Calculated properties

MoHCp(CO)3 adsorbed on Mo(110) precovered with 11.4 O per nm², A = 1.75 nm²
functional: r2SCAN+rVV10//rev-vdW-DF2
remark: the same calculation in rev-vdW-DF2 missed its lab check on clean surfaces; a bond is so stretched that an adsorbate may be little more than its pieces; it may split as it lands; an adsorbed state may be short-lived; the layer has a lower arrangement that the search missed
adsorption energy penalty vs. the clean surface (positive = weaker binding): 2.60 eV